DFT results

Crystal	Space group	System	Method	Remark	Formation energy [eV]
ordered Hf0.5Zr1.5TaN3	Cm, #8	neutral Hf-on-Ta antisite defect (HfTa) (site 1 of 2), supercell size: 36 atoms, reference: pure elements	PBEsol	-	-1.19
In6GaNAs6	Cm, #8	neutral In-on-As antisite defect (InAs) (site 3 of 6), supercell size: 42 atoms, reference: pure elements	PBEsol	-	2.00
Si4C	C2/m, #12	neutral Si vacancy (VSi) (site 2 of 4), 30-atom supercell, Si-rich conditions	PBEsol	-	2.04
RbEuO2	R-3m, #166	neutral Rb vacancy (VRb), supercell size: 28 atoms, reference: pure elements	r2SCAN	doubtful: it includes the strain energy of another functional's geometry	2.12
Ti4P3	I-43d, #220	neutral native Ti interstitial (Ti_{i}), 28-atom supercell, P-rich conditions	vdW-DF-C09	doubtful: it includes the strain energy of another functional's geometry	6.14
Hf4Nb2C3N3	P2/m, #10	neutral Hf vacancy (VHf) (site 2 of 2), supercell size: 24 atoms, reference: pure elements	r2SCAN+D3(BJ)	doubtful: it includes the strain energy of another functional's geometry	5.03
NpB6	P4/mmm, #123	neutral Np vacancy (VNp), 28-atom supercell, B-rich conditions	PBEsol	-	1.55
ordered Rb1.5K0.5NaBi	P3m1, #156	neutral Bi vacancy (VBi) (site 2 of 2), supercell size: 32 atoms, reference: pure elements	PBEsol	doubtful	2.31